DFT results

Crystal & Space group & System & Functional & Remark & Harmonic average of the effective mass of holes over crystal directions [mₑ] \\
\hline
cubic perovskite calcium hafnate & Pm-3m & pressurized to 3 GPa & PBEsol & doubtful & 1.221 \\